{"compound": "In3S4", "space_group": "Fd-3m", "system": "(111) surface, ending in In over In and 3 S", "method": "r2SCAN meta-GGA", "work function [eV]": 5.33}
{"compound": "Sr2Mn3As2O2", "space_group": "I4/mmm", "system": "(001) surface, ending in Sr over MnO2", "method": "r2SCAN meta-GGA", "work function [eV]": 2.81}
{"compound": "Hf2Ru3Sb2", "space_group": "R3m", "system": "(01-12) surface, ending in 2 Sb over 2 Ru", "method": "r2SCAN meta-GGA", "work function [eV]": 4.69}
{"compound": "CaLaTi2O6(100) surface", "space_group": "No. 31", "system": "terminated by 2 O, with 2 Ti beneath", "method": "r2SCAN meta-GGA", "work function [eV]": 2.87}
{"compound": "La3TlC(111) surface", "space_group": "No. 221", "system": "C-terminated, with La3Tl beneath", "method": "r2SCAN meta-GGA", "work function [eV]": 2.78}
{"compound": "rocksalt dysprosium phosphide(100) surface", "system": "DyP-terminated, with DyP beneath", "method": "r2SCAN meta-GGA", "work function [eV]": 4.11}
{"compound": "Mg7Zr(101) surface", "space_group": "No. 139", "system": "terminated by half a layer of Mg, with Mg, Mg, Mg and Zr beneath", "method": "r2SCAN meta-GGA", "work function [eV]": 3.70}
{"compound": "Th3Si2(201) surface", "space_group": "No. 127", "system": "Si-terminated, with Th beneath", "method": "r2SCAN meta-GGA", "work function [eV]": 3.30}
{"compound": "La3Pd5Si(101) surface", "space_group": "No. 74", "system": "La-terminated, with La2Pd2 beneath", "method": "r2SCAN meta-GGA", "work function [eV]": 2.55}
{"compound": "Ba6In5N(0001) surface", "space_group": "No. 167", "system": "terminated by half a layer of N, with In beneath", "method": "r2SCAN meta-GGA", "work function [eV]": 2.67}
{"compound": "Mg2MoB6(10-10) surface", "space_group": "No. 191", "system": "MgB2-terminated, with MoB2 beneath", "method": "r2SCAN meta-GGA", "work function [eV]": 4.22}
{"compound": "Mn2Al9", "space_group": "P21/c", "system": "(001) surface, ending in half a plane of Al over Mn", "method": "r2SCAN meta-GGA", "work function [eV]": 3.96}
{"compound": "Fe3CoSi4(10-11) surface", "space_group": "No. 146", "system": "CoSi-terminated, with Si beneath", "method": "r2SCAN meta-GGA", "work function [eV]": 4.63}
{"compound": "Ca4MgAu(110) surface", "space_group": "No. 216", "system": "Ca6Mg2Au2-terminated, with Mg beneath", "method": "r2SCAN meta-GGA", "work function [eV]": 2.79}
{"compound": "Y5Sb4S", "space_group": "I4/m", "system": "(100) surface, ending in half a plane of YS over YSb", "method": "r2SCAN+rVV10", "work function [eV]": 3.28}
{"compound": "Ba12Ga3O4(110) surface", "space_group": "No. 204", "system": "terminated by half a layer of Ba, with Ba beneath", "method": "r2SCAN+rVV10", "work function [eV]": 2.19}